glassy Si₂₆.₅Ca₁₀.₃O₆₃.₂ / r2SCAN (remark: a learned potential made the glass) / static dielectric constant: 6.28
glassy Si₁₄.₈Ti₈.₈Al₈.₁B₃.₅O₆₄.₇ / r2SCAN (remark: a learned potential made the glass) / static dielectric constant: 6.55
glassy Hf₁₁.₈La₁₀Nb₇.₉Sr₆.₁O₆₄.₃ / r2SCAN (remark: a learned potential made the glass) / static dielectric constant: 20.0
glassy Sr₁₅Al₁₃.₄Si₁₂.₂O₅₉.₄ / r2SCAN (remark: a learned potential made the glass) / static dielectric constant: 8.47